Calculated properties

At the HSE06 on r2SCAN geometries level, an O atom (bonded to 1 In, 1 Ga and 2 Zn; to 1 Ga and 3 Zn without the defect; 3.85 Å from the defect) at an O vacancy (charge +2; the missing O was bonded to 1 In, 1 Ga and 2 Zn; nearest metals Zn at 1.7 Å, In at 2.3 Å, Ga at 2.5 Å, Zn at 3.1 Å and Zn at 3.3 Å) in a-In–Ga–Zn–O with cation ratio In:Ga:Zn = 1:1:2 (remark: such values missed their lab check; a learned potential made the glass; includes a lasting rearrangement of the glass) shows a nuclear quadrupole coupling constant C_Q of ¹⁷O of -3.06 MHz.
According to rev-vdW-DF2, the transition state for diffusion of C into the Al-terminated RuAl(100) surface (1.4 C atoms/nm², between its most stable site on the surface and that up to 2.15 Å deep) has a ν⊥(C) (lower of two modes perpendicular to the path, fixed host) of 396 cm^-1 and a higher frequency of the two C modes orthogonal to the reaction coordinate in a rigid host of 752 cm^-1.
At the scalar-relativistic r2SCAN level, an isolated pair of neutral Fe and Ag atoms (lowest electronic state found, positive if the Ag end is positive) shows a net electric dipole at a pair distance of 2.2 Å of -0.24 D.
According to HSE06, Zn on In's site in InGaZnO4 (P2/m) (Ga and Zn ordered in rows, charge 0, spin 1/2, on the In site with 6 O at a mean 2.19 Å, about C2h symmetry, nucleus: Zn with 6 O at 2.04 to 2.29 Å, part of the defect, 2.04 Å from the atom with the most spin) (remark: the isotropic part lacks core polarization) has a ⁶⁷Zn principal hyperfine coupling constant (smallest in magnitude) of -83.5 MHz, a ⁶⁷Zn HFC tensor eigenvalue of intermediate magnitude of -83.9 MHz and a ⁶⁷Zn principal hyperfine coupling constant (largest in magnitude) of -129 MHz.
According to HSE06 (relaxed in HSE06), Cl on O's site in amorphous In-Ga-Zn oxide (In:Ga:Zn = 3:1:1) (at an O site originally bonded to Ga at 1.83 Å, In at 2.07 Å, In at 2.20 Å, Fermi level at the conduction band minimum, against ½Cl2 and ½O2) (remark: a learned potential made the glass; not checked against measurements; one site in one model; includes a lasting rearrangement of the glass) has a formation energy at charge -1 of 3.44 eV.
According to r2SCAN-D4//PBE0-D3(BJ), the gas-phase reaction Cr(CO)4 → Cr(CO)3 + CO (remark: this method missed its lab check; a ground state's spin is unsure) has a BDE_298 of 198.2 kJ/mol.
At the rev-vdW-DF2 level, CCHCHC(O)CHC(a) → CHCHC(a) + CCHCO(a) on the ruthenium (10-15) surface (remark: not checked against measurements) shows a ΔrE for separately adsorbed species of -0.38 eV.
At the ωB97M-V//ωB97X-D3(BJ) level, gaseous PtF (name: platinum monofluoride) (remark: not checked against measurements; unsure, as CCSD(T) disagrees; includes a large, rough spin-orbit shift) shows an anion vertical detachment energy of 1.99 eV.
At the HSE06 level, a Ge monovacancy in the vicinity of the Si0.75Ge0.25(001)/SiO2 interface with Si0.75Ge0.25 epitaxially strained to Si (0.5 Å into Si0.75Ge0.25 from interface 1, local environment 1 Ge + 3 Si) (remark: one site in one model; this method missed its lab check) shows a 29Si isotropic hyperfine interaction at the main spin-bearing atom, charge state -1 of -372.2 MHz.
According to binary-encounter-Bethe (BEB) theory on Hartree-Fock orbitals with an ωB97M-V threshold, gaseous CH3C≡CH (name: propyne) has a total electron ionization (EI) cross-section maximum of 7.05 Å².
At the transition-state theory on rev-vdW-DF2//r2SCAN+rVV10 level, tricarbonyl(trimethylenemethane)ruthenium adsorbed on a full inhibitor layer of bis(dimethylamino)dimethylsilane (bound by SiMe2(NMe2)2 + H* → SiC4H12N* + C2H7N; 0.7 per nm²) on methylated amorphous SiO2 (a model of SiOCH), with 2.8 Si-CH3 and 1.4 OH per nm² (1.45 nm² cell) (remark: not checked against measurements; one patch of a glass that a learned potential made; the slab may have a lower form; with estimated vibrations) shows a log10[k_des,mol (s⁻¹)] at 150 °C of 12.5.
At the RPBE ΔSCF on r2SCAN+rVV10 geometries level, a Ga atom (in CH3Ga; bonded to C, and to 3 Ir of the surface) of reacted GaMe3 (split into CH3Ga (on Ir) and 2 × CH3 (on Ir)) on bare (111)-oriented iridium surface (areal coverage of 0.98 per square nanometer) (remark: not checked against measurements; other products may be lower) shows a core-level Ga 2p3/2 binding-energy shift (relative to Ga bonded to 3 C in gaseous GaMe3, after adding the adsorbate-free surface's work function) of -1.52 eV.
At the transition-state theory on rev-vdW-DF2//r2SCAN+rVV10 level, the etch step (*Ge)3GeH + HF(g) → (*Ge)2GeHF + *GeH (HF breaking the Ge-Ge back bond) on H-terminated Ge(111) (one H per surface Ge atom) (periodic slab with a lateral area of 1.25 nm²) (remark: r2SCAN+rVV10 missed its lab check on barriers) shows a log₁₀ of the barrier-crossing rate (s⁻¹ per free site) from the gas phase at 25 °C and 1 Torr of -24.2, a log₁₀ of the barrier-crossing rate (s⁻¹ per free site) from the gas phase at 250 °C and 1 Torr of -12.5, a log₁₀ of the barrier-crossing rate (s⁻¹ per free site) from the gas phase at 600 °C and 1 Torr of -6.1 and a log₁₀[k(25 °C)/s⁻¹] for reaction from the adsorbed complex of -17.6.
At the r2SCAN+rVV10 level, silicon-doped tetragonal-phase ZrO2 (P42/nmc), doping level 6.25% of cation sites (film constrained in plane to the (001) net of the polar phase, biaxially strained by -3%, own lowest-energy orientation, alloy modeled by one Zr30Si2O64 SQS) (remark: the tetragonal cell is distorted, and is tetragonal only on average) shows a calculated density of 5.972 g/cc and an effective polar phonon frequency of 281 cm^-1.
At the RPBE//r2SCAN+rVV10 level, the reaction Mo(NMe2)4 → C8H23MoN4* + H* (by C-H scission; Mo(NMe2)4 = tetrakis(dimethylamido)molybdenum) on Pt (111), bare (lateral cell area: 1.07 nm²) (remark: r2SCAN+rVV10 missed its lab check on barriers) shows a barrier height measured from the adsorbed state of 0.85 eV.
At the HSE06 level, the H interstitial near the SiO2/4H-SiC(1-100) interface (amorphous SiO2 layer, 5.6 Å away from interface 2, bonded to 1 oxygen when the charge is +1 and to 1 silicon when it is -1) (remark: one site in one model; this method missed its lab check; includes rebonding) shows a mass-weighted atomic displacement on charge capture or emission, ΔQ (+1/-1) of 5.0 amu^½ Å.